Computed values

[DFT (r2SCAN)] Ba3Te2O9 (space group P63/mmc): decomposition energy (negative if stable) = -13 meV atom⁻¹
[DFT (r2SCAN)] Ca5Sb3F (space group P63/mcm): decomposition energy (negative if stable) = 8 meV atom⁻¹
[rev-vdW-DF2] WO2I2 (tungsten dioxydiiodide) (space group I4/mmm): decomposition energy (negative if stable) = -42 meV atom⁻¹, DOS at EF = 0.21 per eV per atom
[DFT (r2SCAN)] SmLu2Pd2 (space group R-3): decomposition energy (negative if stable) = 47 meV atom⁻¹, DOS at EF = 0.97 per eV per atom
[DFT (r2SCAN)] UScSi (space group P4/nmm): decomposition energy (negative if stable) = 35 meV atom⁻¹, DOS at EF = 0.61 per eV per atom
[DFT (r2SCAN)] Sr3H2(BH4)2F2 (space group C2/m): decomposition energy (negative if stable) = 1 meV atom⁻¹
[DFT (r2SCAN)] LiBeN (space group R-3m): decomposition energy (negative if stable) = 32 meV atom⁻¹
[r²SCAN+rVV10] InTiSeBr5 (space group P2): decomposition energy (negative if stable) = 40 meV atom⁻¹
[DFT (r2SCAN)] Ba3AuH5 (space group P-6m2): decomposition energy (negative if stable) = 63 meV atom⁻¹
[DFT (r2SCAN)] TlVO3·H2O (space group P21): decomposition energy (negative if stable) = 23 meV atom⁻¹
[r²SCAN+D4] PtTe (space group R-3m): decomposition energy (negative if stable) = -6 meV atom⁻¹, DOS at EF = 0.44 per eV per atom
[DFT (r2SCAN)] Sr2Ca9O11 (space group P-1): decomposition energy (negative if stable) = 21 meV atom⁻¹